DFT results

trigonal SnSi2CGe2 (P3m1)
functional: r2SCAN meta-GGA
E_f: 0.6 eV per atom

monoclinic NiSnBi2O8 (C2/m)
functional: rSCAN
remark: doubtful: it includes the strain energy of another functional's geometry
E_f: -1.1 eV per atom

MoZr2VN4 (P4mm)
functional: DFT (PBE)
E_f: -1.1 eV per atom

rhombohedral Ti4Y2O9 (R3)
functional: r2SCAN meta-GGA
remark: doubtful: it includes the strain energy of another functional's geometry
E_f: -3.2 eV per atom

Pt2NCl (P42)
functional: r²SCAN+rVV10
remark: doubtful: it includes the strain energy of another functional's geometry
E_f: 0.4 eV per atom

monoclinic VPt7Si5Ge3 (Pm)
functional: DFT (PBE)
E_f: -0.5 eV per atom

fluorite-type PtSn2
functional: DFT (PBEsol)
E_f: -0.5 eV per atom

tetragonal ordered InAs0.5Sb0.5 (P-4m2)
functional: SCAN
remark: doubtful: it includes the strain energy of another functional's geometry
E_f: -0.2 eV per atom

hexagonal HfMoN2 (P-6m2)
functional: RPBE
E_f: -0.6 eV per atom

α-diantimony tetroxide
functional: DFT (PBE)
E_f: -1.1 eV per atom
lab value: formation enthalpy = -907.5 kJ/mol for Sb2O4, or -1.568 eV/atom (cervantite, 298.15 K)

monoclinic Ca2Ag3Ga3 (Pm)
functional: LAK
remark: doubtful: it includes the strain energy of another functional's geometry
E_f: -0.2 eV per atom

Ru3PtTiSi5 (P4mm)
functional: MACE-MPA-0 (machine-learned potential)
E_f: -0.5 eV per atom

orthorhombic Ru5PdGe2Si (Amm2)
functional: DFT (PBEsol)
E_f: -0.1 eV per atom

orthorhombic W2MoReS8 (Pmm2)
functional: LAK
remark: doubtful: it includes the strain energy of another functional's geometry
E_f: -0.8 eV per atom

trigonal Mg2PBr (P3m1)
functional: DFT (PBE)
E_f: -1.0 eV per atom

hexagonal yttria (P6/mmm), started as P-62m
functional: MACE-MPA-0+D3(BJ) (machine-learned potential)
E_f: -3.5 eV per atom
lab value: Y2O3 (Ia-3): formation enthalpy = -1907 kJ/mol (298 K)

rhombohedral ordered ZnGa0.5Al1.5O4 (R-3m)
functional: DFT (PBE)
remark: doubtful: it includes the strain energy of another functional's geometry
E_f: -2.5 eV per atom

tetragonal EuCo10Si2 (P4/nmm)
functional: PBE+U
E_f: -0.2 eV per atom

PtNiSi2 (Pm)
functional: r2SCAN meta-GGA
E_f: -0.6 eV per atom

hexagonal Ni2In
functional: DFT (PBE)
E_f: 0.0 eV per atom

tetragonal ordered CdSe0.5Te0.5 (P-4m2)
functional: PET-MAD-S 1.6 (machine-learned potential)
E_f: -0.7 eV per atom

Ta4Nb4As3P5 (Pm)
functional: WC
remark: doubtful: it includes the strain energy of another functional's geometry
E_f: -0.9 eV per atom

rhombohedral CaHfAs2 (R-3m)
functional: SCAN
remark: doubtful: it includes the strain energy of another functional's geometry
E_f: -1.3 eV per atom

orthorhombic cadmium manganite (Fddd)
functional: DFT (PBE)
E_f: -1.5 eV per atom